PbZnSe2 (R3m), sheet, 1 layer by HSE03 (remark: doubtful) -> electron affinity 4.40 eV
caesium hexafluorosilicate (Fm3̄m), (110) slab, 9.4 Å slab by r²SCAN -> electron affinity 0.81 eV
ordered W₀.₅Mo₀.₅Se₂ (Cc), two-dimensional crystal, 1 ML by HSE06@PBE -> electron affinity 3.22 eV
InAlGaSe2S, sheet by PBE+D3(BJ) (remark: doubtful) -> electron affinity 3.79 eV
zinc-blende Si₀.₅Ge₀.₅, (110) slab, 9.8 Å thick hydrogen-passivated film by vdW-DF-cx -> electron affinity 3.38 eV
CoPtOSe (R3m), (112̄0) slab, 6.3 Å slab by PBE -> electron affinity 4.96 eV
rhombohedral tungsten(IV) sulfide, two-dimensional crystal, 1 ML by r²SCAN+rVV10 -> electron affinity 3.98 eV
R8 Si (R-3), (11-20) surface, 7.0 Å film, hydrogen-capped by HSE06 -> electron affinity 3.32 eV